HISS gives a Si dangling bond (backed by two O and one Si) with As in place of the Si near the interface of SiO2 on Si(110) (1.4 Å into the amorphous SiO2 from interface 1) (remark: one site in one model; shallow levels aren't counted) a single stable charge state over the full range of E$_F$ in the Si gap of 0.00 e.